Simulation summary

PBEsol, harmonic run on Tc₂PdPt₈ in C2/m, element: Pt finished: lowest non-acoustic phonon frequency at Γ using the PBEsol functional (negative values denote imaginary modes) = 90 cm-1, highest Γ-point phonon frequency without LO-TO splitting (PBEsol) = 226 cm-1, lowest phonon frequency at cell-doubling q-points (PBEsol, negative if imaginary) = 48 cm-1, PBEsol frequency of the most unstable phonon mode (negative, or 0 if no mode is unstable) = 0 cm-1, maximum phonon frequency (PBEsol) = 229 cm-1, ⟨ωph⟩ from PBEsol = 143 cm-1
DFT-r2SCAN run on Hf₅Ga₂C₃ in R3̄m finished: V/N = 15 Å3/atom
r²SCAN+rVV10 run on tetragonal silver indium selenide, spin-unpolarized finished: enthalpy of formation = -0.5 eV per atom [observed: AgInSe2 (I-42d): formation enthalpy = -241.8 kJ/mol]
r²SCAN+rVV10, with HSE06's ε∞ run on BaFeF4 in Cmc21 finished: low-frequency dielectric constant = 10
phonons at Γ and the response to a field (r²SCAN+rVV10) run on MgHg₂Cd₂Te₅ in I4̄m2 finished: static relative permittivity supplied to AMSET = 13.3, effective energy of the polar optical phonons = 16 meV
r²SCAN+rVV10 run on Ge₂Se₃ (0001) surface in P3̄m1 finished: electron work function = 5.1 eV
phonons at Γ and the response to a field (r²SCAN+rVV10) run on Tl₂BiSbTe₄ in P2/m finished: static relative permittivity supplied to AMSET = 151.7, effective energy of the polar optical phonons = 14 meV
strained cells' stresses (r²SCAN+rVV10) run on Ga₄GeSb₂Se in I4̄2m finished: longitudinal modulus used as AMSET input = 104 GPa
DFT-r2SCAN run on CuPt-ordered GaAlAs₂ finished: highest directional κL at 300 K (r2SCAN) = 46.25 W m⁻¹ K⁻¹
r²SCAN+rVV10 run on ZnSbO2Cl in P21/m finished: calculated bandgap energy = 3.1 eV
r²SCAN+U run on Cu₃Mo₂O₈(OH)₂ in P1̄ finished: modulus of elasticity in shear = 27 GPa, E-modulus = 66 GPa
r²SCAN, from the optical spectrum run on Tm₆Ni₂Si in Immm finished: ωp,intra = 1.85 eV
Boltzmann equation in the hybrid HSE06 run on BaSn₂O₅ in Pbam finished: off-diagonal share of the phonon thermal conductivity at 300 K calculated with HSE06 = 4.68 %, HSE06 Boltzmann-transport lattice thermal conductivity anisotropy (highest/lowest direction) at 300 K = 1.52, HSE06 Boltzmann-transport lattice thermal conductivity κl along the poorest-conducting direction at 300 K = 6.18 W m⁻¹ K⁻¹, HSE06 average phonon linewidth-to-frequency ratio at 300 K = 1.4 %, average κL at 300 K (HSE06, BTE) = 8.22 W m⁻¹ K⁻¹
r²SCAN+rVV10 run on ScPt₂Si (112) surface in Cmcm finished: E_surf = 1.9 J m⁻²
Boltzmann transport at a constant relaxation time (r²SCAN's bands fitted to HSE06's, with spin-orbit coupling) run on BiSb3Te6 in Pm, temperature: 300, bands: hse06 finished: undoped Seebeck coefficient at 300 K = 45 μV K⁻¹
DFT-r2SCAN run on Ti₃MoNi in Cmcm finished: net magnetization = 0.0 μB per atom
DFT-r2SCAN run on Y₅MgIn₃ (0001) surface in P6₃/mcm finished: E_surf = 1.1 J m⁻²
Meep, on r²SCAN run on Pr₂RhAu in P2₁/m finished: wire-grid polarization extinction ratio (PER) at 365 nm = 26.9 dB, wire grid polariser transmission at 365 nm = 67 %
DFT-r2SCAN run on Ta₃Al (111) surface in Pm3̄n finished: E_surf = 2.3 J m⁻²
DFT-HSE06 run on Ag2SiSe3 in Cc finished: calculated direct band gap = 2.19 eV, calculated band gap with SOC = 1.99 eV
r²SCAN+rVV10 run on Ta₄N₅ in I4/m finished: theoretical density = 13.20 g/cc, energy relative to competing phases = 41 meV atom⁻¹, atomization energy per atom = 7.71 eV per atom, DOS(EF) = 0.16 per eV per atom
DFT-HSE06 run on zinc-blende ZnPo finished: calculated direct band gap = 0.42 eV, theoretical density = 7.10 g/cc, energy relative to competing phases = -366 meV atom⁻¹ [observed: density = 7.2 g/cm³ (sphalerite)]
DFT-r2SCAN run on Pd₃S₂ (011̄2) surface in R32 finished: E_surf = 0.6 J m⁻²
DFT-r2SCAN run on orthorhombic calcium hafnate in Pnma finished: lattice thermal conductivity along the a axis at 300 K from the Boltzmann transport equation with r2SCAN = 4.45 W m⁻¹ K⁻¹, κL along b at 300 K (r2SCAN, phonon BTE) = 5.03 W m⁻¹ K⁻¹, κph ∥ c (300 K, BTE, r2SCAN) = 5.24 W m⁻¹ K⁻¹, Λ50 at 300 K (phonon BTE, r2SCAN) = 31.1 nm, average lattice thermal conductivity κL at 300 K without isotope scattering (Boltzmann transport equation, r2SCAN) = 4.94 W m⁻¹ K⁻¹, 4ph scattering rate Γ_4ph normalised by the total rate for heat-carrying modes at 300 K (BTE with r2SCAN force constants) = 10.1 %
the bands' velocities (r²SCAN, with PBEsol's spin-orbit correction) run on TlHfTe2 in P-3m1 finished: plasma energy ħω_p (r2SCAN) = 3.55 eV
r²SCAN+rVV10 run on Ga4SnSb2Te in I-4, (102) surface finished: E_surf = 0.7 J m⁻²
DFT-r2SCAN run on Ba₂GeTe₄ (112̄) surface in P2₁/m finished: E_surf = 0.3 J m⁻²
DFT-r2SCAN run on PtSi₃P₂ (101̄) surface in P1 (remark: may be polar) finished: E_surf = 1.4 J m⁻²
r²SCAN+rVV10 run on BaGa₂I₆ in R3 finished: net magnetization = 0.0 μB per atom
r²SCAN+D4 run on Ac₂Ge₂Te (011̄2) surface in R3̄m finished: electron work function = 3.4 eV
DFT-HSE06 run on MgBeSi₂Sb₄ in I4̄ finished: V/N = 27 Å3/atom
AMSET without the carriers' screening of phonons (r²SCAN's bands fitted to HSE06's, with spin-orbit coupling) run on ScRhTe in F4̄3m finished: relative contribution of polar optical phonons to electron scattering in the pure crystal at 600 K = 94 %, n-type power factor anisotropy at 600 K (AMSET, best-axis peak over worst-axis value at the same doping) = 1.0, peak n-type thermoelectric power factor S²σ at 600 K along the most favorable axis, from AMSET = 63.9 μW/(cm K²), n-type electrical conductivity from AMSET at a carrier density of 10¹⁹ cm⁻³ and T = 600 K = 75 S/cm, electron mobility at n = 10¹⁹ cm⁻³ and 600 K (AMSET) = 47 cm²/Vs